Within r²SCAN+rVV10, the (11$\bar{2}$1) Ga1 La1 Mg1 surface (space group P$\bar{6}$2m, No. 189) is found to have a surface energy of 1.11 J/m2.

the (3 3 1) normal spinel MgAl$_{2}$O$_{4}$ surface was studied in r2SCAN (remark: may be polar), where its surface energy equals 2.23 J/m2. Experiment gives MgAl2O4 (spinel, Fd-3m) a mean surface energy of 1.8 J/m² (surface enthalpy, derived indirectly, oxide melt solution calorimetry).

the (0001) La2 Os3 Tc9 Th4 surface (space group R$\bar{3}$m, No. 166) was studied in PBE, where its surface energy equals 1.29 J/m2.

Within r2SCAN, the (0 0 1) P1 S1 Th1 surface (space group P4/nmm, No. 129) is found to have a surface energy of 0.48 J/m2.

Within r2SCAN, the (1 0 0) CsCl-type RhBe surface is found to have a surface energy of 2.43 J/m2.

the (1 1 1) La1 Mg2 Si2 surface (space group P4/mmm, No. 123) was studied in r2SCAN, where its surface energy equals 0.97 J/m2.

the (0 0 1) Br1 N1 Th1 surface (space group P4/nmm, No. 129) was studied in r²SCAN+rVV10, where its surface energy equals 0.23 J/m2.

Within PBE, the (10$\bar{1}$2) dhcp La surface is found to have a surface energy of 0.73 J/m2.

the (01$\bar{1}$5) Au1 Ga1 O2 surface (space group R$\bar{3}$m, No. 166) was studied in r²SCAN+rVV10, where its surface energy equals 1.39 J/m2.

Within r²SCAN+rVV10, the (0 1 0) Cd1 Se4 Y2 surface (space group P2/c, No. 13) is found to have a surface energy of 0.29 J/m2.

Within PBE, the (0 0 1) Ba1 Ge2 Li1 surface (space group Pnma, No. 62) is found to have a surface energy of 0.34 J/m2.

the (0001) Ni3 Sr2 surface (space group P$\bar{3}$m1, No. 164) (spin polarization neglected) was studied in PBE, where its surface energy equals 0.33 J/m2.

Within r2SCAN, the (0 5 1) Ge1 Ho1 Pd1 surface (space group Imm2, No. 44) is found to have a surface energy of 1.44 J/m2.

Within r2SCAN, the (1 1 0) full-Heusler YPd$_{2}$Sb surface is found to have a surface energy of 0.95 J/m2.

the (1 0 1) Ba3 O1 Pt1 surface (space group Pnma, No. 62) was studied in r²SCAN+rVV10, where its surface energy equals 0.59 J/m2.

The (10-2) surface of BaPdH (space group P21/c) was studied in r2SCAN, where its surface energy equals 0.48 J/m2.

Within PBE, the (0001) Cs1 Se4 Ta2 surface (space group P$\bar{6}$m2, No. 187) (a different cut) is found to have a surface energy of 0.43 J/m2.

The (110) surface of Y3Th5Ru8 (space group Pm-3m) was studied in r²SCAN+rVV10, where its surface energy equals 1.55 J/m2.

the (1 0 0) Al1 Pd2 Sr2 surface (space group Fdd2, No. 43) was studied in r2SCAN, where its surface energy equals 0.85 J/m2.

the (10$\bar{1}$1) As1 Nb1 surface (space group P$\bar{6}$m2, No. 187) was studied in r²SCAN+rVV10, where its surface energy equals 2.18 J/m2.

Within PBE, the (10$\bar{1}$1) Au1 Nb1 S2 surface (space group P$\bar{6}$m2, No. 187) is found to have a surface energy of 0.89 J/m2.

the (0001) Er3 Pt2 surface (space group P$\bar{3}$m1, No. 164) was studied in r2SCAN, where its surface energy equals 1.01 J/m2.

the (0001) Au1 Pb1 Sn1 surface (space group P6$_{3}$mc, No. 186) was studied in r²SCAN+rVV10, where its surface energy equals 0.42 J/m2.

Within r²SCAN+rVV10, the (0 0 1) Ni1 Se2 surface (space group P$\bar{1}$, No. 2) (spin polarization neglected) is found to have a surface energy of 0.47 J/m2.

The (13-41) surface of BaNi12Be6 (space group R-3m) (no spin) was studied in r2SCAN, where its surface energy equals 2.00 J/m2.

the (0 2 1) Ac1 Al1 N2 surface (space group Cmce, No. 64) was studied in r²SCAN+rVV10, where its surface energy equals 1.59 J/m2.

Within r²SCAN+rVV10, the (11-20) surface of TaReO6 (space group R-3) is found to have a surface energy of 1.18 J/m2.

Within r²SCAN+rVV10, the (1 0 0) Al1 Au2 surface (space group Fm$\bar{3}$m, No. 225) is found to have a surface energy of 1.23 J/m2.

Within r²SCAN+rVV10, the (0 1 0) B2 Ga3 Mo2 surface (space group Cmmm, No. 65) (a different cut) is found to have a surface energy of 0.81 J/m2.

the (1 1 1) fcc ScH$_{3}$ surface (a different cut) was studied in r²SCAN+rVV10, where its surface energy equals 0.67 J/m2.

the (0001) Hf3 Na1 P4 surface (space group R$\bar{3}$m, No. 166) was studied in r2SCAN, where its surface energy equals 0.66 J/m2.

Within r²SCAN+rVV10, the (1 0 1) tetragonal BaNi$_{2}$As$_{2}$ surface (space group I4/mmm, No. 139) (spin polarization neglected) is found to have a surface energy of 0.92 J/m2.